According to HSE06 at r²SCAN's lattice, P_Si-N_O in α-quartz SiO2 in #154 (C1-symmetric defect with net charge +1) has a ⟨d(P–O)⟩ over 3 O neighbors of the defect P of 1.531 Å and a N-P bond distance at the defect site of 1.617 Å.

At the rev-vdW-DF2 level, the band of the Si-N stretch of NH2 bonded to Si (mixed with the motion of the slab's own bonds; 3 modes per cell) on β-Si3N4(10-10) with surface densities of 4.5 nm⁻² for NH2 and 4.5 nm⁻² for NH (1.3 nm² supercell) shows a mean bond distance of the stretching bonds of 1.742 Å.

According to PBEsol on HSE06 geometries, Va_N-C_N in AlN (charge +3, spin 1/2, about Cs symmetry, nucleus: Al with 2 N at 1.80 Å and 1 C at 1.89 Å, 1.89 Å from the atom with the most spin) (remark: the isotropic part lacks core polarization) has a ²⁷Al isotropic hyperfine coupling constant of -33.4 MHz and a ²⁷Al anisotropic hyperfine constant b (A∥ = a + 2b) of -1.41 MHz.

According to RPBE//rev-vdW-DF2, CH2CCH adsorbed on Si-terminated CoSi2(111) (remark: the same calculation in rev-vdW-DF2 missed its lab check) has an E_f (vs. CH4(g), H2(g)) of 4.45 eV.

At the PBE0-D3(BJ)//ωB97X-D3(BJ) level, gas-phase dissociative attachment (e + W(CO)(NO) → CO + W(NO)⁻) (remark: not checked against measurements; a ground state's spin is unsure) shows a minimum energy thermochemically required for the reaction at 0 K of 0.24 eV.

According to G₀W₀@r²SCAN + r²SCAN+rVV10 relaxation energies, the Hf_Mo defect in 2H-MoS2 (remark: spin-orbit coupling matters here, and is left out; less sure for a partly filled d or f shell; not converged with the cell's size; not checked against measurements) has a (0/-) level relative to the valence band maximum of 0.30 eV and a (-/2-) level relative to the valence band maximum of 0.75 eV.

At the scalar-relativistic r²SCAN level, a single gas-phase pair of neutral Ba and Pt atoms (lowest electronic state found, unrestricted calculation) shows a ⟨S²⟩ value at R = 1.5 Å of 0.00, a ⟨S²⟩ value at R = 1.6 Å of 0.00, a ⟨S²⟩ value at R = 1.8 Å of 0.00, a ⟨S²⟩ value at R = 2 Å of 0.00 and a ⟨S²⟩ value at R = 2.2 Å of 0.00.

At the rev-vdW-DF2 level, the CH3CHCHCH2/Ru(10-11) adsorption system shows a shortest adsorbate-to-substrate C–Ru bond distance of 2.13 Å, a shortest adsorbate-to-substrate H–Ru bond distance of 1.90 Å, a max. C-H bond length (adsorbate) of 1.17 Å and a longest carbon-carbon bond length in the adsorbate of 1.52 Å.